r2SCAN+rVV10 predicts that triclinic C20H20CuN10O8 (space group P-1) has an opposite-spin valence band edge below the VBM of 0.00 eV and an absolute difference between majority- and minority-spin CBM energies of 1.73 eV.

r2SCAN+rVV10 predicts that triclinic Nb2F13 (space group P-1) has a bandgap pressure coefficient αP of -151 meV/GPa, a calculated band-gap deformation potential dE_g/d ln V of 1.91 eV, a calculated direct band gap deformation potential ∂Eg,dir/∂ln V of 1.84 eV, a logarithmic volume derivative of the magnetic moment of 0.03 and a modulus of hydrostatic compression of 12.6 GPa.

r2SCAN+rVV10 predicts that monoclinic CsThSe2F (space group P2_1/m) has an energy above the hull (EAH) of 27 meV per atom, an atomization energy per atom of 5.20 eV atom⁻¹, a mass per unit volume of 5.41 g/cm³ and a formation enthalpy with spin-orbit coupling of -2.517 eV atom⁻¹.

r²SCAN gives trigonal CdAlNpO6 (space group P-31c) an average net Bader charge per Cd atom of 1.44 e, an average net Bader charge per Al atom of 2.59 e, an average net Bader charge per Np atom of 2.92 e and an average net Bader charge per O atom of -1.16 e.

r²SCAN gives orthorhombic BaInF5 (space group Immm) a number of 5p electrons per barium atom in filled states of 5.9, a centre of gravity of the occupied Ba 5p states with respect to the top of the valence band of -8.37 eV, a number of 5s electrons per indium atom in filled states of 0.4, a centre of gravity of the occupied In 5s states with respect to the top of the valence band of -3.84 eV, a number of 5p electrons per indium atom in filled states of 0.5 and a centre of gravity of the occupied In 5p states with respect to the top of the valence band of -2.11 eV.

r²SCAN predicts that HfNbGe (space group Pnma) has a number of 5d electrons per hafnium atom in filled states of 3.0, an EF-referenced center of mass of the occupied Hf 5d partial DOS of -1.92 eV, a number of 4d electrons per niobium atom in filled states of 4.3, an EF-referenced center of mass of the occupied Nb 4d partial DOS of -1.81 eV, a number of 4s electrons per germanium atom in filled states of 1.2 and an EF-referenced center of mass of the occupied Ge 4s partial DOS of -9.16 eV.

r2SCAN shifted to the HSE06 gap predicts that trigonal La6NiGe2S14 (space group P3) has an optical absorption edge at 1 μm⁻¹ (direct transitions only) of 3.01 eV, a calculated E_onset − Eg of 0.23 eV, an optical absorption edge at 10 μm⁻¹ (direct transitions only) of 3.75 eV, an α at 589 nm (direct transitions only) of 0.00 per μm and a photovoltaic efficiency limit of a 0.5 μm film from direct optical transitions of 4.4 %.

r²SCAN predicts that Sc2InGe (space group P21/m) has a cell volume per atom of 22 Å³ per atom.